Calculated properties

According to r2SCAN, Hg<sub>3</sub>SnSe<sub>4</sub> (I-42m, No. 121) (uniaxial strain ∥ [100]: +2%) has a theoretical energy gap of 0.27 eV.
At the PBEsol level, MoW<sub>4</sub>Ta<sub>5</sub> (P4/mmm, No. 123) (uniaxial strain ∥ [110]: +3%) shows a theoretical energy gap of 0.00 eV.
At the HSE06+D3(BJ) level, C12H18Cd2Cl4N6Se2 (P-1) shows a theoretical energy gap of 3.66 eV.
At the PBE0 level, PdBaS<sub>2</sub> (Cmcm, No. 63) (biaxial ε<sub>∥</sub> = -2%, (001) plane) shows a theoretical energy gap of 2.33 eV.
At the PBEsol level, Al<sub>5</sub>FeMn<sub>4</sub> (P4/mmm, No. 123) shows a theoretical energy gap of 0.00 eV.
According to PBEsol, Cu<sub>2</sub>AgCl<sub>4</sub> (P-42m, No. 111) (4 GPa) has a theoretical energy gap of 0.00 eV.
According to MN12-SX, chalcopyrite GaCuS<sub>2</sub> has a theoretical energy gap of 2.17 eV. As measured, it has a band gap of 2.49 eV.
At the vdW-DF3-opt1 level, In2Ga3P3Sb2 (R3m) shows a theoretical energy gap of 0.00 eV.
According to r2SCAN, Pt<sub>3</sub>O<sub>4</sub> (Pm-3n, No. 223) (-1.5% uniaxial deformation along [001], cell otherwise fixed) has a theoretical energy gap of 0.00 eV.
According to WC, NaCa2Ga4 (Immm) has a theoretical energy gap of 0.00 eV.
At the HSE06 level, CoRb<sub>2</sub>F<sub>6</sub> (Fm-3m, No. 225) (-3.6% uniaxial deformation along [001], cell otherwise fixed) shows a theoretical energy gap of 2.51 eV.
At the HSE06 level, Pd3In (Pm-3m) (-0.8% uniaxial strain along [111]) shows a theoretical energy gap of 0.00 eV.